| Formula | Symmetry | Case | Theory | Remark | Result |
|---|---|---|---|---|---|
| hexagonal La2O3 | - | O-site F complexed with La-site Si, charge state +2, at the O site with 6 La neighbors at 2.73 Å | r²SCAN | such values missed their lab check, which had only other elements | La 3d ΔBE (initial state, defective minus perfect crystal, 2-atom average at 2.9 Å from the defect center) 0.48 eV; La 3d ΔBE (initial state, defective minus perfect crystal, 2-atom average at 3.3 Å from the defect center) 0.28 eV; La 3d XPS binding energy shift from the pristine host (initial-state approximation, one atom 4.2 Å away from the defect center) 0.28 eV; La 3d XPS binding energy shift from the pristine host (initial-state approximation, one atom 4.3 Å away from the defect center) 0.12 eV; La 3d ΔBE (initial state, defective minus perfect crystal, 2-atom average at 5.0 Å from the defect center) 0.38 eV |
| dissociation of adsorbed HCHO into adsorbed CH2 and O on PF3-precovered Ru(0001) (2.9 PF3 per nm²) | - | surface cell area 1.02 nm² | optB88-vdW//rev-vdW-DF2 | the same calculation in rev-vdW-DF2 missed its lab check on clean surfaces' barriers | energy barrier for the surface reaction from the adsorbed initial state 0.86 eV; reverse barrier referenced to the products adsorbed separately 1.81 eV; coverage-induced shift of the transition-state energy from its clean-surface value, both relative to the gas phase -0.01 eV |
| monoclinic HfO2 | P21/c | S on O's site next to interstitial Cu, charge 0, spin 1/2, on the O site with 3 Hf at a mean 2.08 Å, about C1 symmetry, nucleus: S with 1 Cu at 2.20 Å and 3 Hf at 2.42 to 2.54 Å, part of the defect, 2.2 Å from the atom with the most spin | r²SCAN on HSE06 geometries | this charge is never the stable one; the isotropic part lacks core polarization | ³³S hfcc a_iso 2.84 MHz; dipolar part T of the ³³S hyperfine tensor (A∥ = A_iso + 2T) 0.90 MHz |
| bare θ-TaN(0001), ending in Ta | - | Cl atom (in ClMo; bonded to Mo, and to 3 Ta of the surface) of reacted MoO2Cl2 (split into ClMo (on Ta), 2 × O (on Ta) and Cl (on Ta)), coverage 1.12 per nm² | r²SCAN on r²SCAN+rVV10 geometries | the surface is metastable, as it has a lower form; other products may be lower | ground-state QTAIM charge of Cl -0.71 e; Bader charge on Cl in the core-hole state, including the charge of the hole -0.21 e; Bader electrons gained by the adsorbate upon core-hole creation (overestimates the charge transfer) 0.66 |
| amorphous InZnO_x (In/Zn = 2/1) | - | O atom (of a hydroxyl; neighbours In at 2.11 Å (which has 5 O), In at 2.28 Å (6 O); H at 0.994 Å; 0.99 Å from the defect) at interstitial H (charge +1; as a hydroxyl; nearest metals Zn at 2.5 Å, In at 2.6 Å, In at 2.6 Å, Zn at 2.7 Å and In at 2.8 Å) | r²SCAN with a full core hole | such values missed their lab check; a learned potential made the glass | O K-edge XANES onset shift (same atom, with defect minus without) 1.93 eV; O K-edge XAS centroid shift vs. the same atom in the defect-free structure 1.06 eV |
| near-interface indium dangling bond (backed by two phosphorus atoms and one oxygen atom) in a stack of Al2O3 on indium-terminated InP(001) | - | 0.4 Å into the InP from interface 2, the lower cation-terminated (001) face of InP against Al2O3, total charge 0, reaction: In• + HCl → In-Cl + H | r²SCAN + harmonic transition-state theory | one path at one site in one model; the released atom ends up bonded, not free; may include a change elsewhere in the stack; only H's modes are counted; no tunnelling; not checked against measurements | factor by which the forward reaction is faster with hydrogen than with deuterium at 125 °C 2.7; factor by which the forward reaction is faster with hydrogen than with deuterium at 400 °C 1.9; k_H/k_D for the reverse reaction at 125 °C 3.4; k_H/k_D for the reverse reaction at 400 °C 2.1 |
| CuAu-I ordered InGaAs2 | - | Ga-site Pd, In and Ga in alternate (001) planes (the real alloy is mostly random), charge -1, atom: As with 1 Ga at 2.42 Å, 1 Pd at 2.44 Å and 2 In at 2.63 Å, 2.4 Å from the defect | PBEsol ΔSCF on r²SCAN geometries | such values missed their lab check; one k-point can split like atoms by about 0.3 eV; less sure, as charge may have moved towards the hole | binding-energy shift of the As 3d photoemission peak from its position in the defect-free material -0.34 eV |
| amorphous InZnO_x (In/Zn = 5/1) | - | O atom (bonded to 4 In at 2.18 to 2.29 Å), defect-free quenched configuration #5 | r²SCAN | such values missed their lab check; a learned potential made the glass; the sign means little, as η is near 1 | ¹⁷O quadrupole coupling constant (C_Q) 2.09 MHz; quadrupolar asymmetry 1 |
| Ta(110) (clean surface) | - | ordered monolayer of C6H6O (R-OH → RO* + ½ H2, R = phenyl), grafting density 4.35 molecules/nm², 2 per simulation cell | rev-vdW-DF2 | this kind of calculation missed its lab check; such tilts were far too large; a ring has leant over, and binds through its carbons | tail tilt ⟨θ⟩ from the surface normal 46.5 ° |
| reaction Ti(N(CH3)2)2Cl2* → Ti(CH3NCH2)(N(CH3)2)Cl2* + H* on Al-terminated Al3Ti(110) precovered with 17.1 Al per nm² | - | surface cell area 1.4 nm² | rev-vdW-DF2 | this method missed its lab check on clean surfaces' barriers; it binds differently on the clean surface | coverage-induced shift of the transition-state energy from its clean-surface value, both relative to the gas phase 0.98 eV |
| LaCl3(10-10) slab | - | reaction La* + 3 Cl* + HBr(g) → La vacancy + LaCl2Br(g) + HCl(g) at a top La atom (originally bonded to 8 Cl), 1.96 nm² surface cell | HSE06-D3(BJ)//r²SCAN+rVV10 | r2SCAN+rVV10 missed its lab check on which materials etch | energy of the overall reaction per atom removed 5.03 eV |
| atomic Ir adsorbed on Al/Ir-terminated IrAl(110) precovered with 5.9 AlCl per nm² | - | surface cell area 1.02 nm² | RPBE//rev-vdW-DF2 | the same calculation in rev-vdW-DF2 missed its lab check on clean surfaces; an adsorbed state may be short-lived | formation energy referenced to solid Ir -0.50 eV; ΔE_ads relative to the clean surface (positive = weaker adsorption) -2.03 eV |